DFT results

With G0W0@r2SCAN, we obtain for KNbF6 in P42/mcm (start: r²SCAN, carriers: electrons) (remark: or more) a m_e* (G0W0, heaviest direction) of 50 m0.